First-principles data

Crystal	Case	Method	Remark	Energy difference between substitutional B and the most stable state of B there [eV]	Excess energy of B on an interstitial site over the most favorable B configuration there [eV]
B diffusion along the Ir(111)/Ti-terminated TiN(111) coincidence interface	matched at 16:13 surface cells, rotated by 13.9°, TiN strained by 0.8% and 0.8%	DFT-r2SCAN	this method missed its lab check; an idealized interface	0.92	0.00
B diffusion along the Rh(111)/N-terminated TiN(111) coincidence interface	matched at 16:13 surface cells, rotated by 13.9°, TiN strained by -0.4% and -0.4%	DFT-r2SCAN	this method missed its lab check; an idealized interface	0.28	0.00